First-principles data

According to DFT-LDA, Y3Sc3PtSi2 (P-62m) (remark: doubtful: it includes the strain energy of another functional's geometry) has a ΔH_f of -0.8 eV per atom.
At the HSE06 hybrid DFT level, AlGa3P2Sb2 (C2) shows a ΔH_f of -0.4 eV per atom.
According to PET-OMat-S+D3(BJ) (machine-learned potential), Sn2PtS4Se2 (P3m1) has a ΔH_f of -0.5 eV per atom.
According to rSCAN, MgLaPt2Zn2 (P-3m1) (remark: doubtful: it includes the strain energy of another functional's geometry) has a ΔH_f of -0.9 eV per atom.
According to r2SCAN meta-GGA, ZrTiRu2N4 (Pmmm) has a ΔH_f of -0.7 eV per atom.
According to r2SCAN-L, SnSi5C4Ge2 (P3m1) has a ΔH_f of 0.3 eV per atom.
According to vdW-DF3-opt2, Al5P2AsSb2 (R3m) (remark: doubtful: it includes the strain energy of another functional's geometry) has a ΔH_f of -0.4 eV per atom.
At the BEEF-vdW level, WV3Si3Ge (Pm) (remark: doubtful: it includes the strain energy of another functional's geometry) shows a ΔH_f of -0.2 eV per atom.